DFT results

KGaUCl6 [P-31c] was studied in r²SCAN+U, where its computed least direct gap equals 1.75 eV and its computed band gap with spin-orbit coupling equals 1.47 eV.
FrTbO2 [P6_3/mmc] was studied in DFT-HSE06 (remark: 4f levels left out), where its computed least direct gap equals 4.22 eV, its computed band gap with spin-orbit coupling equals 3.87 eV and its computed least direct gap with spin-orbit coupling equals 4.14 eV.
CsCeF5 [Immm] was studied in DFT-HSE06, where its computed least direct gap equals 5.25 eV, its computed band gap with spin-orbit coupling equals 5.07 eV and its computed least direct gap with spin-orbit coupling equals 5.11 eV.
K2ZnSiO4 [Pca2_1] was studied in DFT-HSE06, where its computed least direct gap equals 5.51 eV and its computed band gap with spin-orbit coupling equals 5.47 eV.
Within DFT-HSE06, C10H6N2S2 [C2/c] is found to have a computed least direct gap of 2.70 eV and a computed band gap with spin-orbit coupling of 2.51 eV.
Within DFT-HSE06, K2SrNp2O7 [I4/mmm] is found to have a computed least direct gap of 3.09 eV.
Within DFT-HSE06, RuTa2(P2O7)3 [P2_1/c] is found to have a computed least direct gap of 1.32 eV, a computed band gap with spin-orbit coupling of 1.15 eV and a computed least direct gap with spin-orbit coupling of 1.17 eV.
RbTlPbBr6 [P312] was studied in DFT-HSE06, where its computed least direct gap equals 2.48 eV, its computed band gap with spin-orbit coupling equals 2.07 eV and its computed least direct gap with spin-orbit coupling equals 2.42 eV.
Within DFT-HSE06, Hg2Co3O8 [P-1] is found to have a computed least direct gap of 2.13 eV and a computed band gap with spin-orbit coupling of 1.89 eV.
Ti3Ni4Bi2Sb2 [I-42m] was studied in DFT-HSE06, where its computed least direct gap equals 1.14 eV, its computed band gap with spin-orbit coupling equals 0.63 eV and its computed least direct gap with spin-orbit coupling equals 1.11 eV.
Li2PaPuO6 [R-3] was studied in DFT-r2SCAN, where its computed least direct gap equals 1.31 eV and its computed band gap with spin-orbit coupling equals 1.21 eV.
NaCaMgCrSi4O12 [C2] was studied in r²SCAN+U, where its computed least direct gap equals 3.56 eV.